Computed values

## cubic ZnNiAs in F4̄3m
phonons alone in r2SCAN, at 300 K results
electronic mean free path ℓ at T = 300 K calculated with r²SCAN: 5.3 nm

## rhombohedral Al₅Li₂H in R3̄m
phonons alone in r2SCAN, at 300 K results
electronic mean free path ℓ at T = 300 K calculated with r²SCAN: 15.0 nm